SnSiO4 (Cmmm, orthorhombic), +1.5% biaxial strain in the (001) plane; HSE06@PBE; calculated band gap 3.4 eV
WMoTe4 (Cm, monoclinic), at 2 GPa; HSE06@PBE; calculated band gap 0.9 eV
cubic K3Sb, at 4 GPa; DFT (LDA); calculated band gap 1.6 eV; vs observed: K3Sb (cubic, Fm-3m): band gap 1.4 eV (p-type)
vacancy-ordered double perovskite Rb2TiCl6 (Fm-3m, cubic); DFT-PBEsol; calculated band gap 2.1 eV